{"formula": "tetragonal strontium palladium silicide (SrPd4Si4)", "sg": "I4/m", "xc": "optB86b-vdW", "remark": "doubtful: it includes the strain energy of another functional's geometry", "ΔEf [eV atom⁻¹]": -0.62}
{"formula": "rhombohedral Ba2AuO2I", "sg": "R-3m", "xc": "DFT-r2SCAN", "mean atomic volume [Å^3/atom]": 28.8}
{"formula": "orthorhombic Mg5Zn2In intermetallic", "sg": "Fmmm", "case": "neutral oxygen in an interstitial position, supercell of 32 atoms", "xc": "DFT-r2SCAN", "density of states N(E) averaged over approximately EF ± 0.4 eV [states/eV per atom]": 0.347}
{"formula": "triclinic indium tin oxide (In4Sn3O12)", "sg": "P1", "xc": "DFT-HSE06", "theoretical band gap [eV]": 2.72, "experiment": "In4Sn3O12 (R-3): optical gap 3.5 eV (rough estimate from transmission spectrum, degenerate n-type sputtered film, optical transmission)"}